First-principles data

* Ga₈P₇As in F4̄3m, phosphorus-site silicon (site 2 of 2), 7.14% Si: DFT (LDA) (remark: doubtful) total magnetization of the cell 0.178 μB, maximum site-projected spin moment 0.027 μB
* GeSi3O8 in C2, Al substituting for Si (site 2 of 2), 1 in 6: DFT-PBEsol total magnetization of the cell 0.999 μB, maximum site-projected spin moment 0.139 μB
* CdInAlO₄ (cadmium indium aluminum oxide) in Imma, oxygen-site nitrogen (next to 1 Al, 1 Cd and 2 In), 1 in 16: DFT-PBE total magnetization of the cell 0.999 μB, maximum site-projected spin moment 0.408 μB
* SiGe₅N₈ in Pm, germanium-site antimony (site 2 of 5), 20% Sb: TPSS total magnetization of the cell 0.962 μB, maximum site-projected spin moment 0.298 μB
* Sc₂MgO₄ (scandium magnesium oxide) in Fd3̄m, neutral vacant scandium site, 28-atom cell: DFT-PBEsol total magnetization of the cell 3 μB, maximum site-projected spin moment 0.395 μB
* ReNCl₄ (rhenium nitride tetrachloride) in I4, neutral vacant rhenium site, 24-atom cell: DFT-PBEsol total magnetization of the cell 1 μB, maximum site-projected spin moment 0.343 μB
* Sn₃Ge₃N₈ in P6̄, nitrogen-site carbon (next to 1 Ge and 2 Sn), 1 in 16: DFT-r2SCAN total magnetization of the cell 1 μB, maximum site-projected spin moment 0.413 μB
* beta-lead fluoride, lead-site sodium, 1 in 8: DFT-PBE total magnetization of the cell 0.953 μB, maximum site-projected spin moment 0.041 μB
* In3AlN4 in Pm, C substituting for N (next to 1 Al and 3 In), 1 in 16: DFT (LDA) total magnetization of the cell 0.991 μB, maximum site-projected spin moment 0.438 μB
* Tl₂SiF₆ (thallium hexafluorosilicate) in Fm3̄m, neutral vacant thallium site, 36-atom cell: DFT-PBEsol total magnetization of the cell 0.996 μB, maximum site-projected spin moment 0.333 μB
* chalcopyrite silver gallium telluride, gallium-site lead, 1 in 8: DFT-PBE (remark: doubtful) total magnetization of the cell 0.492 μB, maximum site-projected spin moment 0.100 μB
* MoSi₃C₄ in P3m1, neutral copper interstitial defect, 32-atom cell: DFT-r2SCAN total magnetization of the cell 0.000 μB, maximum site-projected spin moment 0.000 μB
* β-silicon nitride, silicon-site aluminum, 1 in 12: DFT-PBE (remark: doubtful: the moment doesn't fit the electron count, so bands are partly filled on this k-mesh) total magnetization of the cell 0.778 μB, maximum site-projected spin moment 0.203 μB
* Mn2Co4TlGa in R-3m, Fe substituting for Mn, 1 in 8: DFT-PBE total magnetization of the cell 35.81 μB, maximum site-projected spin moment 2.832 μB
* LiIO3 in P63, N substituting for O, 5.56% N: DFT-PBEsol total magnetization of the cell 0.998 μB, maximum site-projected spin moment 0.534 μB
* Na₃VO₄ (sodium orthovanadate) in I4̄2m, vanadium-site titanium, 1 in 4: DFT-r2SCAN total magnetization of the cell 1 μB, maximum site-projected spin moment 0.220 μB
* α-magnesium hydride, magnesium-site gallium, 1 in 16: mBJ total magnetization of the cell 1 μB, maximum site-projected spin moment 0.343 μB
* Bi₂Sb₂S₃Te₃, neutral vacant tellurium site (site 2 of 3) in a sheet, 20-atom cell: optB88-vdW (remark: doubtful) total magnetization of the cell 0.198 μB, maximum site-projected spin moment 0.060 μB
* O3-RhNaO₂, neutral antisite rhodium on the sodium sublattice, under -3% of biaxial strain in the (0001) plane, 28-atom cell: DFT-r2SCAN total magnetization of the cell 2 μB, maximum site-projected spin moment 1.589 μB
* rock-salt ZnO in Fm-3m, neutral Zn vacancy, 32-atom cell: DFT (LDA) (remark: doubtful: the moment doesn't fit the electron count, so bands are partly filled on this k-mesh) total magnetization of the cell 0.571 μB, maximum site-projected spin moment 0.034 μB
* t-barium tetrafluorostannate, tin-site bismuth, 1 in 4: PBE+D3(BJ) (remark: doubtful) total magnetization of the cell 0.333 μB, maximum site-projected spin moment 0.025 μB
* Ge₃Si₃N₈ in Pm, neutral vacant germanium site (site 3 of 3), 28-atom cell: DFT-PBEsol total magnetization of the cell 3.999 μB, maximum site-projected spin moment 0.704 μB
* AgCuGa₂O₄ (silver copper gallium oxide) in P6̄m2, neutral vacant gallium site, 32-atom cell: DFT-PBE (remark: doubtful) total magnetization of the cell 0.000 μB, maximum site-projected spin moment 0.000 μB
* Rb₂GeSe₃ in C2/m, selenium-site iodine (site 1 of 3), 5.56% I: DFT-PBEsol (remark: doubtful) total magnetization of the cell 1 μB